DFT results

| crystal | symmetry | system | functional | remark | result |
|---|---|---|---|---|---|
| La2Cu2Ga | C2/m | Au_Cu defect, 1 of 14 replaced | HSE06 | - | N(E) within ~0.4 eV of EF 0.678 states/eV per atom |
| Co2Pt2Ni3 | R-3m | - | r2SCAN+rVV10 | - | N(E) within ~0.4 eV of EF 1.034 states/eV per atom; spin polarization near the Fermi level -70.97 %; maximum local spin moment 2.069 μ_B |
| Zr4InC2S | P-6m2 | Zr_In[0] defect, supercell of 32 atoms | r²SCAN | - | N(E) within ~0.4 eV of EF 0.398 states/eV per atom |
| Sc5Si3 | P63/mcm | - | vdW-DF-cx | - | N(E) within ~0.4 eV of EF 0.700 states/eV per atom |
| Hf3Zr2Ti2N7 | C2/m | - | HSE06 | - | N(E) within ~0.4 eV of EF 0.324 states/eV per atom |
| Rh2NiGa3 | P4/mmm | - | WC | - | N(E) within ~0.4 eV of EF 0.463 states/eV per atom |
| NiCoAl5 | P4/mmm | - | LDA | - | N(E) within ~0.4 eV of EF 0.348 states/eV per atom |
| Sr2LuWO6 | C2/m | O_i[0] defect, supercell of 30 atoms | HSE06 | - | N(E) within ~0.4 eV of EF 0.166 states/eV per atom |
| V5CAs3 | P63/mcm | Mo_V defect (8-fold site), 1 of 20 replaced | BEEF-vdW | - | N(E) within ~0.4 eV of EF 0.897 states/eV per atom |
| Zr3Nb2CN4 | Cm | W_Nb defect (next to 3 C and 3 N), 1 of 6 replaced | PBEsol | doubtful: the cell isn't fully relaxed | N(E) within ~0.4 eV of EF 0.343 states/eV per atom |
| TaN | P-62m | Ir_Ta defect (6-fold site), 1 of 18 replaced | PBEsol | - | N(E) within ~0.4 eV of EF 0.141 states/eV per atom |
| hexagonal NbSi2 | - | Sc_Nb defect, 16.7% Sc-doped | r²SCAN | - | N(E) within ~0.4 eV of EF 0.253 states/eV per atom |